DFT results

compound & space group & theory & remark & transverse elastic wave velocity in the polycrystal [km s⁻¹] & Θ_D (elastic) [K] \\
\hline
strontium calcium bismuth oxide Sr2Ca3Bi2O2 & P-4m2 & MACE-MPA-0 (machine-learned potential) & - & 2.241 & 247.1 \\
CuHg2GaSe3S & P1 & PBEsol & - & 1.755 & 203.6 \\
gallium aluminum phosphide GaAl2P3 & Imm2 & PBEsol & - & 4.038 & 489.7 \\
tantalum molybdenum tungsten boride Ta3MoW2B6 & C2 & PET-OMat-S (machine-learned potential) & - & 3.754 & 558.8 \\
M'-type lutetium tantalate & - & PBEsol & - & 2.683 & 391.7 \\
Y3Zr3Sb2As4 & P-1 & PET-MAD-S 1.6 (machine-learned potential) & - & 2.943 & 338.1 \\
Hf2AlN & Immm & PBEsol & - & 2.820 & 374.7 \\
AlGaHgSeTe3 & P1 & PBEsol & - & 1.718 & 183.0 \\
Al3Ir3ZrHf2Mg3 & Imm2 & PET-OMAD-S (machine-learned potential) & - & 2.227 & 293.6 \\
KRbGa2Te4 & I422 & SevenNet-0 (machine-learned potential) & - & 1.130 & 115.5 \\
intermetallic Ta10AgAu & C2/m & EAM (force field) & - & 1.927 & 244.9 \\
Al4AsSb3 & I-42m & PBEsol & - & 2.740 & 300.9 \\
GeSSe & I212121 & LDA & doubtful: it relaxed to a cell whose proportions differ from the given one's by over 8% & 1.834 & 211.2 \\
Lu4Te3S3 & Pm & PBEsol & - & 1.746 & 191.0 \\
Hf3ZrB4 & Cm & MACE-MPA-0 (machine-learned potential) & - & 3.395 & 476.3 \\
BiMgS2I & C2/m & PBEsol & - & 2.098 & 237.5 \\
Cs2Rb3AgO2Te & Pmm2 & GAM & - & 1.218 & 120.2 \\
Pd3PtS4 & Fmmm & PET-OMAD-S (machine-learned potential) & - & 1.689 & 216.3 \\
Ca2SiO4 (dicalcium silicate) & P21/m & PBEsol & - & 3.599 & 511.3 \\
Bi2InO4F & C2/m & PBEsol & - & 1.727 & 241.4 \\
RaBa5As3I3 & Cm & PBEsol & - & 1.663 & 160.1 \\
ScLuNa2SeS3 & Pm & PBEsol & - & 2.779 & 331.6 \\
Mg3CdS3Se & Pmm2 & PBEsol+D3(BJ)-ATM & - & 2.245 & 263.9 \\
Mn2GaB6 & R-3m & PBEsol & - & 4.007 & 665.0 \\
Zn2Mg2STeSe2 & Pmm2 & PBEsol & - & 2.171 & 248.8 \\
intermetallic MnGaAl & P42/mmc & PBEsol & - & 3.739 & 495.3 \\
Na3LiSr2O4 & Cm & r2SCAN & - & 3.368 & 455.7 \\
PbBaBO3Br & P3 & PBEsol & - & 1.425 & 168.8 \\
NaLi3H4 & Pm-3m & LDA & - & 5.802 & 905.6 \\
BaCa2O3 & Immm & PBEsol & - & 2.925 & 382.4 \\
vanadium manganese fluoride VMnF6 & R-3 & PBEsol & not the ground state & 2.442 & 328.4 \\
Al6BP7 & R3m & PBEsol & - & 4.431 & 548.7 \\